When Hg₂Zn₃S₃Se₂ (R3m) is calculated with GGA-PBEsol, the bulk modulus B0 is 63 GPa.